DFT results

compound; space group; case; theory; result
Re₂S₃Se; -; atomically thin sheet; LDA+SOC; electronic density of states near the Fermi level (within about 0.2 eV) 0.249 states/eV per atom
tetragonal RuNiAl₄; I4/mmm, tetragonal; biaxially strained by -1.5% in the (001) plane; WC; electronic density of states near the Fermi level (within about 0.2 eV) 0.456 states/eV per atom
rhombohedral Hf₂Zr₂C₃N; R-3m, rhombohedral; -; PBEsol; electronic density of states near the Fermi level (within about 0.2 eV) 0.170 states/eV per atom
trigonal InGa₂Bi₃; P3m1, trigonal; biaxially strained by +0.75% in the (10-10) plane; PBE; "electronic density of states near the Fermi level (within about 0.2 eV) 0.140 states/eV per atom; total energy per atom referenced to zero strain 0.493 meV atom⁻¹; mean biaxial stress (tension positive) 0.426 GPa"